compound	symmetry	case	method	remark	result
a-InGaZnO (In:Ga:Zn = 2:1:3)	-	Ga atom (bonded to 4 O at 1.79 to 1.88 Å), defect-free, quenched sample 4	HSE06 on r2SCAN geometries	such values missed their lab check; a learned potential made the glass	quadrupole coupling C_Q of ⁷¹Ga -14.2 MHz
(110)-oriented germanium in which every top surface atom carries one H atom	-	etch step (*Ge)(*GeH)2GeF + HF(g) + HF(g) → (*GeH)2GeF2 + *GeH + HF(g) (HF breaking the Ge-Ge back bond, with a second HF as the proton's relay), 1.36 nm² cell	HSE06-D3(BJ)//r2SCAN+rVV10	r2SCAN+rVV10 missed its lab check on barriers; the relay never takes the proton	activation barrier (from the adsorbed state) 2.01 eV; transition-state energy (relative to the separated reactants) 1.15 eV; reverse barrier (from the adsorbed products) 1.39 eV
an O vacancy with added 2 H near the interface of amorphous SiO2 on monolayer MoS2	-	1.8 Å into the amorphous SiO2 from interface 1	HISS	one site in one model; includes a wider rearrangement of the stack; the passivant doesn't stay bonded at the defect; not checked against measurements	binding energy (positive if bound) relative to 2 free H atoms (charge +2 before and after) 3.46 eV
intermediate local minimum on the potential energy surface of the gas-phase protolysis PtHF₅ + H₂ → PtH₂F₄ + HF	-	triplet, whose only reacting bonds are the old Pt-F and the new H-F	ωB97X-D3(BJ)	-	H-F distance (bond that the reaction forms) 0.94 Å; H-F Mayer bond order (bond that the reaction forms) 0.92
(110)-oriented silicon with hydrogen surface termination outside the reaction site	-	band of the bend of SiH bonded to Ge and two Si (2 modes per cell) beside the reacting site before the step Si2H6(g) → Si2H5* + H* (at two bonded surface atoms (bare Ge and bare Ge)), 1.3 nm² cell	DFT (PBEsol)	-	harmonic wavenumber (intensity-weighted mean) 583 cm-1
bilayer of GaSe-type Ga2SSe (Se-Ga-Ga-S from the bottom) on SnS2 sliding from AbC AbbA to AbC BccB stacking	-	sites lettered from the bottom, anions in capitals, strained to a common lattice	optB86b-vdW	not checked against measurements; sensitive to the choice of valence shells	interlayer binding energy (in AbC AbbA stacking) 19.66 meV/Å²; sliding barrier (out of AbC AbbA stacking) 16.96 meV per unit cell; sliding barrier per area (out of AbC AbbA stacking) 1.449 meV/Å²; sliding barrier (out of AbC BccB stacking) 14.58 meV per unit cell; peak interlayer shear stress (out of AbC AbbA stacking) 341 MPa
4H-SiC	P6₃mc, no. 186	Ta_C defect, 4H polytype, quasi-cubic (k) C site, charge +2, 1 unpaired electron, Ta relaxed off the site, no free-carrier scattering, 1e20 defects/cm³, averaged over directions	PBEsol (partly with r2SCAN force constants) + T-matrix and Boltzmann transport	the same calculation in r2SCAN missed its lab check on dopants that give free carriers; the defect's scattering is probably a little low; leaves out scattering by the defect's spin or reorientation; from a small supercell, whose images affect the defect strongly	reduction of the lattice thermal conductivity at 300 K 80 %; added thermal resistivity at 300 K 9.4 m K/kW
aqueous conversion of [Ce(C2H4NO2)3(H2O)3] (capped square antiprismatic, doublet, ligand bound by 3 amine N and 3 carboxyl O) to [Ce(C2H4NO2)3(H2O)2] (dodecahedral, doublet, ligand bound by 3 amine N and 3 carboxyl O)	-	balanced by liquid water; ligand, in any protonation state: glycinate	ωB97M-V/SMD//B3LYP-D4 with 12 explicit outer waters and a learned potential's vibrations	not checked against measurements; unsure by about 10 kJ/mol	standard Gibbs energy change at 25 °C 11.0 kJ/mol
a-Si₂N₂O	-	reaction Si-O + H2S → Si-SH + H-O of one molecule with one Si-O bond, at one 1.64 Å bond picked as typical, with the attacked Si bonded to 1 O and 3 N, and the leaving O to 2 Si at an angle of 133° to the bond, with the molecule beside it, before it reacts	r2SCAN+rVV10	a learned potential made the glass; other bonds change too	distance from the attacked Si to the leaving O 1.62 Å; distance from the attacked Si to the molecule's S 3.61 Å; distance from the molecule's S to the transferred H 1.35 Å; distance from the leaving O to the transferred H 2.37 Å
surface reaction MoF₆_ads → MoF₅_ads + F_ads on Mo(321) with 10.8 × 10¹⁴ cm⁻² of preadsorbed O	-	1.11 nm² cell	harmonic transition-state theory on r2SCAN+rVV10//rev-vdW-DF2	the same calculation in rev-vdW-DF2 missed its lab check on clean surfaces' barriers; the layer rearranges into a higher form than its reference, and a lower one may exist; it may split as it lands; may be too fast, as any rise to the separated fragments isn't counted; further bonds break past the saddle	log10 of the forward rate constant in s⁻¹ (200 °C) 9.2; log10 of the forward rate constant in s⁻¹ (300 °C) 9.7; log10 of the forward rate constant in s⁻¹ (400 °C) 10.1
surface step Al(C₂H₅)(CH₃)* → Al(CH₃)* + C₂H₅* on Al-terminated ZrAl₃(110) with the D0₂₃ structure	-	-	harmonic transition-state theory on rev-vdW-DF2	this method missed its lab check on barriers	log10 of the forward rate constant in s⁻¹ (200 °C) 12.8; log10 of the forward rate constant in s⁻¹ (300 °C) 12.7; log10 of the forward rate constant in s⁻¹ (400 °C) 12.7; log10 of the backward rate constant in s⁻¹ (300 °C, per site at unit coverages) 10.7
beta-Si₃N₄	P6₃/m, no. 176	Mg_Si–Hᵢ complex, net spin 1 μB at charge 0 and 0 μB at charge -1, in a metastable form at charge 0	HSE06 + one-dimensional multiphonon theory	from an extrapolated curve; near or past the s-wave limit, so it only shows fast capture; such values missed their lab check badly, and real capture can be far faster	direct multiphonon capture cross-section at 300 K (hole capture at charge -1) 3.2e-12 cm²; direct multiphonon capture cross-section at 150 K (hole capture at charge -1) 6.6e-12 cm²; direct multiphonon capture cross-section at 450 K (hole capture at charge -1) 2e-12 cm²; direct multiphonon capture coefficient at 300 K (hole capture at charge -1) 3.7e-05 cm³/s; activation energy of the capture cross-section near 300 K (hole capture at charge -1) -0.03 eV
interstitial O near the a-Hf₀.₅Zr₀.₅O₂/a-SiO₂ interface	-	1.2 Å into the amorphous Hf0.5Zr0.5O2 from interface 1, bonded to 3 Zr at charge +1, bonded to 3 Zr at charge -2	hybrid DFT (HSE06)	one site in one model; includes a wider rearrangement of the stack; the defect moves or rebonds away from this site; not converged with the cell's size; this method missed its lab check	effective correlation energy U (charge 0) 1.75 eV; effective correlation energy U (charge -1) -0.56 eV
scission by HF(aq) with H₃PO₄(aq) of the Si–N bond in the Si(NH₂)₂(OH)-NH₂ cluster model of SiN_x	-	3 further explicit waters, etchant at 1 mol/L, its parts already together, associative path	B3LYP-D4/C-PCM	this method missed its lab check; ωB97M-V's Si-N barriers are far below those from measured etch rates	Gibbs energy rise at 25 °C (between the two points that set ωB97M-V's barrier) 36.1 kJ/mol
baddeleyite-type HfO₂	-	Al_Hf–W_Hf complex, in its lowest form at each charge	DFT (r2SCAN)	the supercell may bias an open shell's anisotropy; not checked against measurements	slope of the formation energy with tensile biaxial strain in the (001) plane (charge 0) 283 meV/%; slope of the formation energy with tensile strain under uniaxial stress along [100] (charge 0) 46 meV/%
rutile GeO₂:F (P42/mnm) with F_O on 1.04% of O sites, 7.5×10²⁰ cm⁻³	-	periodic array of neutral dopants, at the undoped r2SCAN lattice, no spin-orbit coupling	DFT (r2SCAN)	not checked against measurements	shift of the valence band edge on doping (aligned at the host's cores) -0.027 eV; spectral weight kept by the valence band edge 98 %; share of the valence band edge on F 0.1 %; shift of the conduction band edge on doping (aligned at the host's cores) -0.067 eV; spectral weight kept by the conduction band edge 99 %; share of the conduction band edge on F 0.3 %